Calculated properties

FePd (space group R-3m), (11-20) surface, 5.4 Å film by LDA (remark: doubtful: it includes the strain energy of another functional's geometry) => surface formation energy 2.3 J m⁻²
AlIn5P3As3 (space group Pm) by PET-OMAD-S (machine-learned potential) => isotropic aggregate VP 4.506 km/s, isotropic aggregate VS 2.427 km/s, elastic-constant Debye temperature TD 272.8 K
cubic F2Sr, (111) surface plane, 16.6 Å thin film by PBEsol => surface formation energy 0.4 J m⁻² [expt.: surface energy = 0.43 J/m² (single crystal, (111) face, cleavage)]
Bi, film, in (0001) orientation,, thickness ~8 Å, In replacing the outermost Bi atoms by PBEsol => electronic density of states near the Fermi level (within about 0.2 eV) 0.541 states/eV per atom
marcasite-type NiSb2, (010) surface plane, 12.7 Å thin film by PBEsol (remark: doubtful: it includes the strain energy of another functional's geometry) => surface formation energy 1.0 J m⁻²
BeFeNiSi (space group F-43m, #216) by PET-OMat-S (machine-learned potential) (remark: without LO-TO splitting) => ω_max(Γ) 420 cm⁻¹
Sn2SSe (space group Amm2), sheet, 2 layers by r2SCAN+rVV10 (remark: doubtful) => conduction-band effective mass 1.01 m_0
ordered Ga1.5Al0.5BP3 (space group Cm, #8), neutral Ga vacancy (site 1 of 2), 36-atom simulation cell by PBE => mean outward relaxation of the nearest neighbours around the defect -0.269 Å, max. displacement of host atoms 0.603 Å
Ag3Co3Sb2 (space group P4mm, #99), neutral Sb vacancy (13-fold site), 32-atom simulation cell by PBEsol => mean outward relaxation of the nearest neighbours around the defect -0.063 Å, max. displacement of host atoms 0.222 Å
Mo3S4Se2 (space group Cm, #8), 2D sheet, 1-layer-thick film by LDA => conduction-band effective mass 0.53 m_0
ordered Ba0.5Ca0.5WO4 (space group I-4, #82) by PBEsol => heat of formation -2.7 eV atom⁻¹
AlLaO3 (space group I4/mcm, #140), (100) surface plane, 8.1 Å thin film by PW91 => ionization energy 6.1 eV